First-principles data

Compound & Method & Formation energy [eV/atom] & experiment \\
\hline
β-Sr$_{2}$SiO$_{4}$ & HSE06 hybrid DFT & -3.12 & formation enthalpy = -2329 kJ/mol, or -3.448 eV/atom (monoclinic) \\